Simulation summary

Q: What does PBEsol give for tetragonal ordered Sn0.5Si0.5O2 in I-4?
A: The incompressibility is 19 GPa.

Q: What does PET-OMat-S (machine-learned potential) give for trigonal ordered In0.5Ga0.5N in P3m1 (remark: without LO-TO splitting)?
A: The highest phonon wavenumber at q = 0 (without LO–TO splitting) is 621 cm^-1.

Task: estimate the PBE result for GaAlO3 in R-3 (-2.4% biaxial strain in the (10-10) plane).
Answer: atomic volume 9.1 Å^3/atom

Task: estimate the revPBE result for trigonal tantalum tungsten molybdenum phosphide (TaWMoP3) in P3m1.
Answer: density of electronic states g(E) within roughly 0.2 eV on either side of the Fermi level 0.431 states/eV per atom